Computed values

Zn substituting for Si (next to 2 Si and 6 Zr) in ZrSi2 (C2/c) (1 in 20) was studied in HSE06, where its ΔE_sub equals 0.3 eV.

The (100) surface of BaZnTiSe4 (P4/nbm) (12.2 Å film) was studied in PET-OMat-S (machine-learned potential), where its surface energy per unit area equals 0.2 J m-2.